Simulation summary

## CaLaZn4 [Imm2]
DFT-PBEsol results
lowest ω_opt(Γ) (< 0 if imaginary): 72.64 cm^-1

## At2Cl [C2], on the lattice of At2Br
DFT (LDA) results
lowest ω_opt(Γ) (< 0 if imaginary): 18.27 cm^-1

## perovskite KZnF3 [Pm-3m]
DFT-PBEsol results
lowest ω_opt(Γ) (< 0 if imaginary): 119.5 cm^-1

## In2AlGaP2Sb2 [Cm], -0.8% biaxial strain in the (010) plane
PET-MAD-S 1.6 (machine-learned potential) results
lowest ω_opt(Γ) (< 0 if imaginary): 44.14 cm^-1

## VB3 [C2/m]
PET-OMat-S (machine-learned potential) results
lowest ω_opt(Γ) (< 0 if imaginary): 316.0 cm^-1

## MgPtPdSi [Pmmm]
MACE-MPA-0 (machine-learned potential) results
lowest ω_opt(Γ) (< 0 if imaginary): 51.26 cm^-1

## YLaSi2 [Amm2]
DFT-PBEsol results
lowest ω_opt(Γ) (< 0 if imaginary): 131.8 cm^-1
electron-phonon coupling strength λ: 0.324
electron mean free path at 300 K: 5.057 nm

## ScRhFeCd [F-43m]
DFT (LDA) results
lowest ω_opt(Γ) (< 0 if imaginary): 145.8 cm^-1

## NaAuICl [R3m]
SevenNet-0 (machine-learned potential) results
lowest ω_opt(Γ) (< 0 if imaginary): 43.06 cm^-1

## SnSi3 [P2/m]
DFT-r2SCAN results
lowest ω_opt(Γ) (< 0 if imaginary): 54.19 cm^-1
mean κ_lat (T = 300 K): 37.38 W/(m·K)
Tr(κL)/3 at 300 K with zero isotopic mass variance: 41.10 W/(m·K)

## Mg3ZnO4 [Pmmm], at 4 GPa
DFT-PBEsol results
lowest ω_opt(Γ) (< 0 if imaginary): 157.5 cm^-1
mean κ_lat (T = 300 K): 22.43 W/(m·K)
Tr(κL)/3 at 300 K with zero isotopic mass variance: 23.35 W/(m·K)

## KIF6 [R-3]
PET-MAD-S 1.6 (machine-learned potential) results
lowest ω_opt(Γ) (< 0 if imaginary): -71.58 cm^-1